DFT results

Crystal  Symmetry  System  Theory  Remark  Result
Pt3NiCuAl3 intermetallic  R3  -  HSE  -  density of states within about 0.4 eV of the Fermi energy 0.342 states/eV per atom
calcium vanadium oxide CaV3O8  C2/m  -  GGA-PBEsol  -  magnetic moment per atom 0.08 μB per atom
Ge6 S1 Se4 Te1  P3m1  neutral S-on-Se antisite (site 2 of 4), supercell size: 36 atoms  r2SCANh  -  theoretical largest gap near E_F 0.625 eV; theoretical gap between the highest occupied and lowest unoccupied levels 0.625 eV
wurtzite InBi  -  substitutional Te on the Bi site, 1-in-18 replacement  GGA-PBEsol  -  density of states within about 0.4 eV of the Fermi energy 0.262 states/eV per atom
ordered Hf2.5Ti2.5Ge3  Amm2  neutral missing Ge atom (site 3 of 4), supercell size: 32 atoms  HISS  -  density of states within about 0.4 eV of the Fermi energy 0.446 states/eV per atom
ZrTi6Sb6  P6/mmm  (10-11) surface, 12.9 Å film  GGA-PBEsol  -  density of states within about 0.2 eV of the Fermi energy 0.726 states/eV per atom
gold indium antimonide Au4InSb  P2/c  substitutional Ni on the Au site (site 1 of 2), 1-in-16 replacement  GGA-PBEsol  -  substitution energy 0.20 eV
Cr1 F2 O2  P2_1/c  substitutional Nb on the Cr site, 1-in-8 replacement  rVV10  doubtful: this method may have relaxed the cell to another structure than the given one  substitution energy -1.04 eV
Ir2ZnAl intermetallic  -  thin (110)-oriented layer, approx. thickness 13 Å, Co instead of the outermost Ir  HISS  doubtful  density of states within about 0.2 eV of the Fermi energy 0.247 states/eV per atom
ordered Hf0.75Ti0.25Br2.5I0.5  Cm  -  LDA  -  density of states within about 0.4 eV of the Fermi energy 0.372 states/eV per atom; spin polarization near E_F 44.38 %; largest single-site spin moment (m_max) 0.744 Bohr magnetons
La2Cu4Ga3Sn intermetallic  P-4m2  neutral Sn-on-Ga antisite (4-fold site), pure-element reservoirs, 30-atom supercell  HSE  doubtful: it includes the strain energy of another functional's geometry  ΔE_f 0.10 eV
α-quartz GeO2  P3_121  substitutional Se on the O site, dopant: Se, 16.7%  HSE  -  lattice parameter a 5.317 Å; unit-cell edge length c 5.983 Å; doped-site bond distance d_avg, averaged over the 2 nearest neighbours 2.309 Å; relative change in mean atomic volume 20.57 %
scandium bismuth telluride Sc5Bi4Te  I4/m  -  r²SCAN  -  lattice parameter a 9.461 Å; unit-cell edge length c 5.990 Å; crystallographic density D_x 7.361 g/cc; average distance from each atom to its closest neighbor 2.979 Å; shortest interatomic distance 2.977 Å
niobium carbide Nb2C  -  thin (010)-oriented layer, approx. thickness 8 Å, Ti instead of the outermost Nb  HSE  -  theoretical band gap 0.00 eV
zirconium molybdenum nitride ZrMoN2  Pnma  (010) slab, 4.5 Å slab  HSE  -  density of states within about 0.2 eV of the Fermi energy 0.362 states/eV per atom
TaMoN2  P-6m2  -  GGA-PBEsol  without LO-TO splitting  top zone-centre optical mode 611 1/cm